* RhSbAs in P2₁/c: r2SCAN stiffness coefficient c11 243 GPa, stiffness coefficient c12 69.6 GPa, stiffness coefficient c13 72.8 GPa, stiffness coefficient c22 292 GPa, stiffness coefficient c23 62.0 GPa, stiffness coefficient c33 242 GPa
* Sb₂As in C2/m: r2SCAN+rVV10 stiffness coefficient c46 0.5 GPa
* TmMoO4Cl in C2/m: r2SCAN stiffness coefficient c46 7.6 GPa
* C₉H₉ClN₂O₂ in P1̄: r2SCAN+rVV10 stiffness coefficient c24 3.1 GPa, stiffness coefficient c25 0.0 GPa, stiffness coefficient c26 -3.2 GPa, stiffness coefficient c34 -4.4 GPa, stiffness coefficient c35 -7.3 GPa, stiffness coefficient c36 2.2 GPa
* Ag₈In₂Ga in C2/m: r2SCAN stiffness coefficient c46 -2.4 GPa
* Ba₂AuHfSe₅ in Cmc2₁: r2SCAN+rVV10 stiffness coefficient c11 97.0 GPa, stiffness coefficient c12 29.5 GPa, stiffness coefficient c13 36.0 GPa, stiffness coefficient c22 43.2 GPa, stiffness coefficient c23 37.5 GPa, stiffness coefficient c33 64.9 GPa
* Ba₇Pd₄Au in Cm: r2SCAN stiffness coefficient c11 39.9 GPa, stiffness coefficient c12 20.1 GPa, stiffness coefficient c13 16.5 GPa, stiffness coefficient c22 40.8 GPa, stiffness coefficient c23 13.3 GPa, stiffness coefficient c33 39.8 GPa
* Hg₂P₃Cl in C2/c: r2SCAN stiffness coefficient c44 27.5 GPa, stiffness coefficient c55 27.6 GPa, stiffness coefficient c66 48.6 GPa, stiffness coefficient c15 -16.5 GPa, stiffness coefficient c25 -8.9 GPa, stiffness coefficient c35 -5.5 GPa
* Mg13Ir in C2/m: r2SCAN stiffness coefficient c11 94.6 GPa, stiffness coefficient c12 27.6 GPa, stiffness coefficient c13 32.4 GPa, stiffness coefficient c22 73.1 GPa, stiffness coefficient c23 35.1 GPa, stiffness coefficient c33 81.8 GPa
* ScIr₃Al₂ in P4/mmm: r2SCAN stiffness coefficient c11 371 GPa, stiffness coefficient c12 109 GPa, stiffness coefficient c13 199 GPa, stiffness coefficient c33 247 GPa, stiffness coefficient c44 121 GPa, stiffness coefficient c66 121 GPa
* Ba₂Cu₇(AsO₄)₆ in P1̄: r2SCAN stiffness coefficient c11 141 GPa, stiffness coefficient c12 53.4 GPa, stiffness coefficient c13 52.5 GPa, stiffness coefficient c22 107 GPa, stiffness coefficient c23 64.5 GPa, stiffness coefficient c33 167 GPa
* FePt₃ in Cmmm: r2SCAN stiffness coefficient c11 397 GPa, stiffness coefficient c12 196 GPa, stiffness coefficient c13 139 GPa, stiffness coefficient c22 339 GPa, stiffness coefficient c23 203 GPa, stiffness coefficient c33 389 GPa
* CuMgInF₆ in P4₂nm: r2SCAN stiffness coefficient c11 93.3 GPa, stiffness coefficient c12 72.1 GPa, stiffness coefficient c13 74.7 GPa, stiffness coefficient c33 146 GPa, stiffness coefficient c44 20.0 GPa, stiffness coefficient c66 52.6 GPa
* Sc₆Pb₅ in Ibam: r2SCAN stiffness coefficient c44 34.9 GPa, stiffness coefficient c55 38.9 GPa, stiffness coefficient c66 35.3 GPa
* RbV₅S₈ in Cm: r2SCAN stiffness coefficient c44 47.2 GPa, stiffness coefficient c55 34.7 GPa, stiffness coefficient c66 46.0 GPa, stiffness coefficient c15 -0.9 GPa, stiffness coefficient c25 7.3 GPa, stiffness coefficient c35 12.9 GPa
* C2H12Cl4N4O2OsS2 in P-4: r2SCAN+rVV10 stiffness coefficient c16 -0.7 GPa